Cs$_{2}$PbBrI$_{3}$ in #71, (001) plane strained biaxially by +1.6%, remaining dimensions unchanged; PBEsol; average high-frequency dielectric constant: 4.145; directionally averaged long-wavelength refractive index: 2.036